Computed values

wurtzite GaN (space group P63mc), B on Ga's site next to Li on Ga's site, net spin 1 μB at charge +1 and 0 μB at charge 0, in a metastable form at charge +1 | HSE06 (remark: the same atoms are lower as another defect; such energies were too low in their lab check) | E_em for electron capture at q = +1 (vertical, if radiative): 2.15 eV | vertical excitation energy from the VBM to the defect level, initial charge state +1: 1.06 eV
bixbyite yttrium oxide, Ge_Y center, charge 0, spin 1/2, on the Y site with 6 O at a mean 2.28 Å, about C3 symmetry, nucleus: Ge with 3 O at 1.89 Å, part of the defect and with the most spin | HSE06 (remark: this charge is never the stable one) | ⁷³Ge NQCC (eQV_zz/h): 5.38 MHz | asymmetry parameter η: 0.00 | atomic spin population (Voronoi partitioning): 0.475 electrons | s-orbital spin population in the atom's PAW sphere: 0.265 electrons | p contribution to the site's PAW-sphere spin magnetisation: 0.121 electrons | d-orbital spin population in the atom's PAW sphere: 0.003 electrons
reaction SiH3N(CH3)2* → SiH2N(CH3)2* + H* on Ru/Si-terminated CsCl-type RuSi(110) with 6.2 CO per nm² preadsorbed, cell cross-section 0.97 nm^2 | optB88-vdW//rev-vdW-DF2 (remark: the same calculation in rev-vdW-DF2 missed its lab check on clean surfaces' barriers; the surface itself rearranges) | TS energy vs. gas-phase reactant: -0.77 eV | transition-state destabilisation relative to the clean surface, both energies referenced to the gas (positive = less stable): 1.06 eV
clean Mo(110) surface, band of the antisymmetric C-H stretch of CH2 bonded to C and Zn (mixed with the antisymmetric C-H stretch of CH3 bonded to C; one mode per cell) at the reacting site after the step ZnEt2 → ZnEt* + Et*, supercell cross-section 1.1 nm² | PBEsol (remark: not checked against measurements; the product may have lower forms) | infrared intensity per cell for polarization perpendicular to the surface: 2.4 km/mol
gaseous ReO2(NMe2), name: (dimethylamido)dioxorhenium | G0W0@ωB97X-D3(BJ)//ωB97X-D3(BJ) (remark: not checked against measurements) | IE of occupied level 1, numbered from the top with degenerate levels merged: 8.3 eV | IE of occupied level 2, numbered from the top with degenerate levels merged: 10.6 eV | IE of occupied level 3, numbered from the top with degenerate levels merged: 11.3 eV | IE of occupied level 4, numbered from the top with degenerate levels merged: 11.7 eV | IE of occupied level 5, numbered from the top with degenerate levels merged: 12.5 eV | IE of occupied level 6, numbered from the top with degenerate levels merged: 13.3 eV
gaseous Rh(O)H2, name: dihydridooxorhodium | binary-encounter-Bethe (BEB) theory on G0W0 levels//ωB97X-D3(BJ) (remark: not checked against measurements) | total electron impact ionisation cross-section at 10 eV: 0.0488 Å² | total electron impact ionisation cross-section at 12 eV: 0.371 Å² | total electron impact ionisation cross-section at 15 eV: 1.33 Å² | total electron impact ionisation cross-section at 20 eV: 3.23 Å² | total electron impact ionisation cross-section at 30 eV: 5.66 Å² | total electron impact ionisation cross-section at 50 eV: 7.69 Å²
sinoite (disilicon dinitride oxide), (H_i + Al_Si) complex, most stable geometry for each charge state | DD-r²SCAN (remark: not checked against measurements) | relaxation volume (charge state +1, electron reservoir at the VBM): 2.1 Å^3 | relaxation volume (charge state +1, electron reservoir at the CBM): 12.3 Å^3
amorphous InZnO_x (In/Zn = 1/5), O atom (bonded to 1 In and 3 Zn; 2.75 Å from the defect) at interstitial H (charge -1; as H on metal; nearest metals Zn at 1.7 Å, In at 1.9 Å, In at 2.8 Å, Zn at 2.8 Å and Zn at 2.9 Å) | LAK on r²SCAN geometries (remark: such values missed their lab check; a learned potential made the glass; usually not the lowest form at this charge) | ¹⁷O C_Q: -2.89 MHz
zirconium trialuminide (Al3Zr) (space group I4/mmm), (V_Zr + F_i) complex, D0₂₃ structure | LAK + defect scattering theory (remark: not checked against measurements) | Δρ_0,avg/c in the dilute limit: 60.3 μΩ cm per at.%
unsupported (111) nanosheet comprising 6 cationic layers of m-ZrO2 (P21/c), 2 Zr of the second cation layer replaced by Y, with 1 O vacancy, per 49 Å² cell, no adsorbates | one-shot HSE06 on r²SCAN+rVV10 orbitals and geometries (remark: not checked against measurements; the k-mesh can miss a band edge) | ionization potential (IP) at the face nearest the dopants: 7.12 eV | ionization energy at the surface far from the dopants: 7.86 eV | electron affinity (E_vac − E_C), near-dopant face: 2.20 eV | E_EA at the face opposite the dopant side: 2.94 eV | computed bandgap (counting any surface states): 4.92 eV
amorphous InGaO_x (In/Ga = 1/2), O atom (bonded to 3 Ga; 2.68 Å from the defect) at interstitial H (charge -1; as H on metal; nearest metals In at 1.7 Å, In at 2.3 Å, Ga at 3.0 Å, In at 3.1 Å and Ga at 3.1 Å) | r²SCAN (remark: such values missed their lab check; a learned potential made the glass; usually not the lowest form at this charge) | ¹⁷O C_Q: 4.53 MHz | electric field gradient asymmetry parameter: 0.78
perovskite BaTiO3 with 1 Ti replaced by Ta and 1 O by N in a supercell of 8 formula units, most stable arrangement identified, unstressed, Cm (No. 8), pseudo-cubic frame a ≤ b ≤ c, mechanically clamped monodomain at 0 K | LDA (remark: the same calculation in r2SCAN+rVV10 missed its lab check; seems to include a switch that may be irreversible; the cell is polar, so this may be a frozen ferroelectric's response) | large-signal permittivity along b over ±1 MV/cm: 222 | induced polarization ΔP_b at 1 MV/cm (E ∥ b, polarity with the weaker response): 5.71 μC cm⁻² | stored energy density at 1 MV/cm along the b axis for the stiffer field polarity: 2.65 J/cm³ | field-induced polarization at 1 MV/cm along b in the softer sense: 33.48 μC cm⁻² | volumetric capacitive energy density at 1 MV cm⁻¹ along b, for the field sign giving the larger induced polarization: 3.92 J/cm³
scandium trialuminide (Al3Sc) (space group Pm-3m), unsupported (111) film with a thickness of 3.07 nm, made, slab of 13 atomic layers, ordered O adlayer (3.5 atoms/nm²) on the top surface, 300 K, transport along [10-1] | r²SCAN (remark: not checked against measurements) | ballistic Landauer conductance per width: 14.4 G₀/nm | specific ballistic conductance G_b/A: 0.363 ×10¹⁵ S/m² | specific ballistic conductance (G/A) divided by its bulk value: 0.635 | σ/σ_bulk (same constant τ): 0.423 | fraction of the adsorbate-free film's ballistic conductance along the same lattice direction: 0.963
bare p(2×2)-reconstructed Si(100) with tilted dimers, reaction TaCl5 → TaCl4* + Cl* (dissociative adsorption), slab area 1.18 nm² per cell | r²SCAN+rVV10 (remark: its k-points omit Γ, so the gap may be too wide) | energy of the slab's highest occupied state with respect to vacuum prior to reaction: -5.35 eV | lowest unoccupied energy level of the starting slab with respect to vacuum: -4.90 eV
isolated Co adatom at the B-type step (triangular microfacet) on Ni(111) | transition-state theory on RPBE (remark: the same calculation in r2SCAN+rVV10 missed its lab check on barriers; the adatom is metastable, as it's lower once it enters or rearranges the surface; the prefactor is assumed, and may be tenfold off) | interlayer mass-transport rate per path, exchange mechanism, downward, at 25 °C: 3.3e+09 s⁻¹ | interlayer mass-transport rate per path, exchange mechanism, downward, at 100 °C: 1.2e+10 s⁻¹ | interlayer mass-transport rate per path, exchange mechanism, downward, at 250 °C: 5.7e+10 s⁻¹
hydroxylated anatase-phase TiO2 (001), terminal OH site density 4.7 per nm², reaction O-H* + O-TiF3* → (O)2TiF2* + HF (later ligand exchange; following O-H* + TiF4 → O-TiF3* + HF; the grafted Ti is bonded to one O and one OH of the surface), periodic surface cell, 1.28 nm² | transition-state theory on HSE06-D3(BJ)//r²SCAN+rVV10 (remark: r2SCAN+rVV10 missed its lab check on barriers; the products lie above the transition state) | log10 of the rate coefficient for crossing the barrier, in s⁻¹, at 100 °C: 5.7 | log10 of the rate coefficient for crossing the barrier, in s⁻¹, at 200 °C: 7.2 | log10 of the rate coefficient for crossing the barrier, in s⁻¹, at 300 °C: 8.2 | log10 of the rate coefficient for crossing the barrier, in s⁻¹, at 400 °C: 9.0
bare θ-TaN(0001), ending in Ta, ordered monolayer of the amine C4H11N (R-NH2 → RNH2*, R = butyl), Γ = 3.84 molecules nm⁻², 2/cell | optB88-vdW on rev-vdW-DF2 geometries (remark: not checked against measurements; noisy by about 0.05 eV) | work function of the bare surface: 5.26 eV
Gd/F co-substituted polar orthorhombic HfO2, Gd at 12.5% of the cation sublattice and F at 6.25% of the anion sublattice, zero external stress, single Hf28Gd4O60F4 SQS cell, lowest-lying free (unconstrained) switching path found, 32-f.u. cell | PBEsol (remark: not checked against measurements) | ferroelectric switching energy barrier: 58.6 meV per formula unit
intermediate local minimum on the potential energy surface of the gas-phase protolysis PtF5I + HI → PtF4I2 + HF, triplet, whose only reacting bonds are the old Pt-F and the new H-F | ωB97X-D3(BJ) | entropy with respect to the infinitely separated reactants (298 K, 1 bar): -119.3 J/(mol K) | F···I separation in the shorter of the additional bonds joining the reactants: 2.42 Å | MBO(F–I) for the shorter additional inter-reactant bond: 0.32 | d(F–I) of the longer extra bond linking the two reactants: 2.44 Å | Mayer bond order of the longer additional F-I bond between the two reactants: 0.30 | net charge of the first reactant fragment from Hirshfeld population analysis: -0.60 e
CdMg3Te4 (space group P-43m), P_Te center, chemically ordered alloy, elemental reservoirs (Δμ_i = 0 for all species) | HSE06 (remark: not checked against measurements) | formation energy for E_F in the middle of the band gap: 1.45 eV | favored charge state for the Fermi level at the gap center: -1 e | ΔE_f(q = +1) with the Fermi energy at the VBM: 1.75 eV | ΔE_f(q = -1) with the Fermi energy at the VBM: 2.83 eV
Mg-Ge codoped zincblende GaN with 12.5% and 12.5% of the cations replaced, respectively, relaxed lattice parameters and positions (zero stress), one Ga36Mg6Ge6N48 SQS, no configurational averaging | HSE06 on r²SCAN+rVV10 geometries (remark: not checked against measurements) | valence band edge relative to the wurtzite VBM, with levels aligned at the anions: -0.25 eV | conduction band minimum relative to that of the wurtzite phase, anion-aligned: -0.03 eV
SiBrI2(a) → SiI2(a) + Br(a) on the Si-terminated (110) face of Mo5Si3 | harmonic transition-state theory on RPBE//rev-vdW-DF2 (remark: further bonds break past the saddle) | 200 °C forward rate constant, log10(k/s⁻¹): 11.4 | 300 °C forward rate constant, log10(k/s⁻¹): 11.7 | 400 °C forward rate constant, log10(k/s⁻¹): 11.8 | base-10 logarithm of the per-site reverse rate constant in s⁻¹ at 300 °C and unit coverages: 1.4
equilibrium in water between reactants [TaOF2(OH)2(H2O)]⁻ + HF and products [TaOF3(OH)(H2O)]⁻ + H2O | ωB97M-V/C-PCM//B3LYP-D4 with no outer waters (remark: not checked against measurements, and ωB97M-V/SMD's mean absolute error on binding constants is 9.3 log units) | log K value for the reaction at 25 °C: 9.9
tetragonal germanium dioxide, (V_O + V_O) complex, charge +1, spin 1/2, about C2h symmetry, nucleus: O with 3 Ge at 1.88 to 1.93 Å, 1.93 Å from the atom with the most spin, mean of 2 alike | HSE06 | principal component of A(¹⁷O) with the smallest absolute value: -2.58 MHz | principal component of A(¹⁷O) with the second-largest magnitude: -2.73 MHz | ¹⁷O A-tensor eigenvalue of largest magnitude: -4.81 MHz | core contribution to the ¹⁷O Fermi contact term: 0.19 MHz